In4PAs2Sb (space group Pm, #6) | MACE-MPA-0 (machine-learned potential) | bulk modulus: 50 GPa
SnSb2Se2Te2 (space group R3m) | SevenNet-l3i5+D3(BJ) (machine-learned potential) | bulk modulus: 43 GPa
TiVC2 (space group P4/mmm, #123) | r2SCAN meta-GGA | bulk modulus: 290 GPa
antifluorite Mg2Ge (space group Fm-3m, #225) | r2SCAN meta-GGA | bulk modulus: 57 GPa [experimental value: bulk modulus 54.6 GPa (Voigt average from measured stiffnesses)]
Al5P3As2 (space group R3m, #160) | MACE-MPA-0 (machine-learned potential) | bulk modulus: 92 GPa
L12 PdPt3 | r2SCAN meta-GGA | bulk modulus: 253 GPa
Mg3ZnSi4N8 (space group P1, #1) | PET-OMAD-S (machine-learned potential) | bulk modulus: 178 GPa
B2NP (space group R3m, #160) | GGA-PBEsol | bulk modulus: 222 GPa